Calculated properties

Calculations on the antimony(0001)–zirconium nitride (001) interface with r²SCAN+rVV10 yield an interface separation energy of 1.10 J/m^2, a work of adhesion Wad (at most 2γ_metal) of 0.60 J/m^2, a contact angle (CA) of 0 deg and an interface distance d_int of 2.91 angstrom.
Calculations on F-43m ZnSe(100) on I-42d CdSnP2(100), fit 3 with r²SCAN+rVV10 (remark: not checked against measurements) yield a valence band discontinuity ΔEv (positive if higher in the film) of -0.08 eV and a conduction band discontinuity ΔEc (positive if higher in the film) of 0.86 eV.
Calculations on CoSi₂(110) contact to Si(110) with aluminum substituted for silicon at the interface (2D concentration of 1.59×10¹⁴ atoms per cm²) with r²SCAN (remark: an idealized interface; this method failed its lab check) yield a change in the conduction-band Schottky barrier with dopant segregation (doped − undoped) of 0.02 eV.
With r²SCAN+rVV10 with HSE06 band edges, we obtain for cubic aluminum phosphide (110) on a cubic SiGe(110) substrate (remark: not checked against measurements) a valence band discontinuity ΔEv (positive if higher in the film) of -1.64 eV and a conduction band discontinuity ΔEc (positive if higher in the film) of -0.38 eV.
Calculations on N in place of Ge at the interface of GeO2 on Ge(001) (1.55×10¹⁴ per cm²) with r²SCAN (remark: another sort of site lies lower; an idealized interface; this method failed its lab check) yield a segregation energy from bulk Ge of -0.86 eV and a ΔV_dopant (electron energy, GeO₂ − Ge) of -0.02 eV.
With r²SCAN+rVV10 with HSE06 band edges, we obtain for orthorhombic strontium yttrium oxide (001) on a tetragonal manganese(II) fluoride (100) substrate a valence band discontinuity ΔEv (positive if higher in the film) of -0.30 eV and a conduction band discontinuity ΔEc (positive if higher in the film) of 0.19 eV.
Calculations on a cubic platinum(100)/tetragonal strontium peroxide (001) junction with r²SCAN+rVV10 yield a shortest interatomic distance across the interface of 1.97 angstrom and an interface dipole (ID) of 1.51 eV.
With r²SCAN+rVV10, we obtain for a tin selenide (010) (Cmcm)/rhombohedral potassium lanthanum sulfide (101̄4) junction a work of separation per unit area of 0.53 J/m^2, a shortest interatomic distance across the interface of 2.93 angstrom and an interface dipole (ID) of 0.99 eV.
Calculations on Hf₃Mg/a-HfO₂ with r²SCAN with HSE06 band edges (remark: a learned potential made the glass; doubtful) yield a barrier height ΦBp of 4.481 eV.
With r²SCAN with HSE06 band edges, we obtain for W3Zr on amorphous ZrO2 (remark: a learned potential made the glass; doubtful) a barrier height ΦBp of 4.127 eV.
Calculations on the tungsten/N-terminated diamond(001) metal-semiconductor junction with r²SCAN yield a specific interfacial energy of 3.53 J/m^2.
With r²SCAN+rVV10, we obtain for a tetragonal Sr₂Nb₅O₉(001)/orthorhombic lanthanum yttrium oxide (100) junction (remark: this method failed a lab check: work of separation) a work of separation per unit area of 1.22 J/m^2.
With r²SCAN+rVV10, we obtain for a cubic tantalum carbide (100)/tetragonal magnesium fluoride (110) junction a shortest interatomic distance across the interface of 2.25 angstrom and an interface dipole (ID) of 0.07 eV.
Calculations on a hexagonal copper aluminum oxide (101̄0)/orthorhombic barium titanate (100) junction with r²SCAN+rVV10 yield a work of separation per unit area of 1.00 J/m^2, a shortest interatomic distance across the interface of 1.89 angstrom and an interface dipole (ID) of 0.50 eV.
Calculations on the Zr₅Pb₃/germanium(110) metal-semiconductor junction with r²SCAN yield a specific interfacial energy of -0.84 J/m^2.
Calculations on substitutional Be on the Al or Ga site at the Al₀.₂₅Ga₀.₇₅N/GaN(0001) heterointerface (2D concentration of 0.95×10¹⁴ atoms per cm²) with r²SCAN yield a bulk-to-interface segregation energy ΔE_seg (GaN bulk reference) of 0.00 eV and a bulk-to-interface segregation energy ΔE_seg (Al₀.₂₅Ga₀.₇₅N bulk reference) of -0.14 eV.